Computed values

compound & case & theory & remark & O K-edge XANES onset shift (same atom, with defect minus without) [eV] & O K-edge NEXAFS centroid shift referenced to the same atom without the defect [eV] \\
\hline
amorphous indium gallium oxide with an atomic In:Ga ratio of 1:5 & O atom (neighbours Ga at 1.84 Å (which has 4 O), Ga at 1.89 Å (4 O), Ga at 1.95 Å (5 O); 2.71 Å from the defect) at an O vacancy (charge 0; the missing O was bonded to 3 Ga; nearest metals Ga at 1.5 Å, Ga at 1.8 Å, Ga at 2.4 Å, Ga at 2.9 Å and In at 3.6 Å) & LAK with a full core hole on r2SCAN geometries & such values missed their lab check; a learned potential made the glass & 0.11 & -0.23 \\
amorphous InGaZnO_x (In/Ga/Zn molar ratio 5/1/6) & O atom (of a hydroxyl; neighbours In at 2.12 Å (which has 5 O), In at 2.14 Å (5 O), In at 2.63 Å (6 O); H at 0.991 Å; 0.99 Å from the defect) at interstitial H (charge +1; as a hydroxyl; nearest metals Ga at 2.6 Å, In at 2.7 Å, In at 2.8 Å, In at 2.9 Å and Zn at 3.3 Å) & LAK with a full core hole on r2SCAN geometries & such values missed their lab check; a learned potential made the glass & 2.30 & 1.32 \\